First-principles data

Compound & Space group & Case & Method & Lowest optical phonon at the zone centre (negative if imaginary) [cm⁻¹] \\
\hline
W$_4$GeSi$_7$ & Amm2, orthorhombic & - & MACE-MPA-0 (machine-learned potential) & 108.9 \\
In$_6$AlAs$_7$ & I$\bar{4}$m2, tetragonal & - & SevenNet-0 (machine-learned potential) & 28.48 \\
BaSr$_2$Ti$_3$O$_9$ & Cmmm, orthorhombic & - & rigid-ion Morse (force field) & 94.31 \\
Sb$_3$As & R$\bar{3}$m, rhombohedral & under biaxial strain of +3% in the (0001) plane, other dimensions fixed & DFT-PBE & 30.55 \\